{"formula": "4H-SiC", "case": "P interstitial migration, 1- charge state", "xc": "RPA+ on r²SCAN's orbitals", "remark": "this method missed its lab check", "migration energy within the (0 0 1) plane [eV]": 1.32}
{"formula": "HfZrO4", "case": "Na migration by the interstitial mechanism, ordered ferroelectric, charge +1", "xc": "RPA+ on r²SCAN's orbitals", "remark": "this method missed its lab check", "activation energy for migration along [1 0 0] [eV]": 2.16}